Computed values

| Compound | Symmetry | Theory | Result | observed |
|---|---|---|---|---|
| LiAg2NbSe4 | P-42m | r²SCAN+rVV10 | B_0 18 GPa | - |
| LaAmI4 | C2/c | r²SCAN+rVV10 shifted to the HSE06 gap | long-wavelength refractive index 3.23; optical permittivity ε_opt 10.4; n(589 nm) 2.24; Δn (long-wavelength limit) 1.844; Δn at 589 nm 0.730; energy at which direct absorption first reaches 1 per micrometre 0.58 eV | - |
| Zr2Ni2Rh | P4/mbm | r²SCAN | optical dielectric constant (real part, 633 nm) -1.8; ε_2 at 633 nm 18 | - |
| NbRh5Ga4 | P4/mmm | r²SCAN | intraband plasma frequency 4.45 eV; v_F,rms 5.68 ×10⁵ m/s; resistivity–mean free path product (ρλ) 16.3 ×10⁻¹⁶ Ω m²; min. plasma freq. 3.96 eV; max. plasma freq. 4.67 eV; product of bulk resistivity and mean free path (ρ_0λ) along the optimal axis 14.8 ×10⁻¹⁶ Ω m² | - |
| Ti3Pt4Al | Pmma | r²SCAN | calculated band-gap energy (incl. SOC) 0.00 eV | - |
| Na2AgZnF8 | P-1 | r²SCAN | magnetic moment per atom 0.00 μB per atom | - |
| Cu2HgO4 | I41/amd | r²SCAN shifted to the HSE06 gap | refractive index at 589 nm (E ⊥ c) 3.10; refractive index for 589 nm light polarised parallel to the c-axis 2.35 | - |
| Ti5Ga2As | Amm2 | r²SCAN | CIE 1976 lightness 77; CIE a* 1; color parameter b* 6; chroma in the CIE L*a*b* colour space 6 | - |
| Rh2AgGa2 | P4/mbm | r²SCAN | unscreened plasma energy of the conduction electrons 4.64 eV; minimum unscreened plasma energy over polarizations 4.49 eV; lowest volume plasmon energy E_p 13.75 eV; Q_LSP (−ε′/ε″) at 633 nm 0.66; solar absorptance at zero transmittance 40 %; visible light transmittance of a 10 nm film 40 % | - |
| CeUH2Cl4 | P-6m2 | r²SCAN+rVV10 | magnetic moment per atom 0.00 μB per atom | - |
| C18H12FNO3 | P-1 | r²SCAN+rVV10 | per-atom electron population of the occupied C(2p) states 2.6; carbon 2p band centre (filled states only, valence band top at zero) -5.47 eV; per-atom electron population of the occupied H(1s) states 0.7; hydrogen 1s band centre (filled states only, valence band top at zero) -6.14 eV; per-atom electron population of the occupied O(2p) states 4.4; oxygen 2p band centre (filled states only, valence band top at zero) -4.29 eV | - |
| LaYIrPd | F-43m | r²SCAN | formation energy from the elements -0.80 eV atom⁻¹ | - |
| heidornite (Na2Ca3B5O8(SO4)2(OH)2Cl) | - | r²SCAN | hull distance 0.0 meV atom⁻¹; E_coh per atom 5.52 eV atom⁻¹; calculated density 2.75 g/cm³ | density 2.753 g/cm³ (heidornite, single crystal) |
| Ca2ScPd5Zn2 | P4/mbm | r²SCAN | ε_2^inter(0.5 eV) 82; ε_2^inter(0.75 eV) 57; ε_2^inter(1 eV) 41; ε_2^inter(1.25 eV) 28; ε_2^inter(1.5 eV) 16; ε_2^inter(2 eV) 10 | - |
| B2 thorium monoarsenide | - | r²SCAN | N(E_F) 0.51 per eV per atom | - |
| Ti5Sb3 | P63/mcm | r²SCAN | formation energy from the elements -0.54 eV atom⁻¹ | - |